Simulation summary

When Mo(CO)6 adsorbed on a full inhibitor layer of CF3COOH (bound by CF3COOH + OH* → C2O2F3* + H2O; 3.4 per nm²) on a-SiO2 (4.1 OH/nm²) (1.45 nm² supercell) is calculated with transition-state theory on ωB97M-V//r2SCAN+rVV10 (remark: not checked against measurements; one patch of a glass that a learned potential made; the slab has a lower form; with estimated vibrations), the Arrhenius Ea for molecular desorption at 250 °C is 0.51 eV, the log10 of the first-order rate constant for molecular desorption in s⁻¹ at 150 °C is 10.3, the log10 of the first-order rate constant for molecular desorption in s⁻¹ at 250 °C is 11.5 and the log10 of the first-order rate constant for molecular desorption in s⁻¹ at 350 °C is 12.3.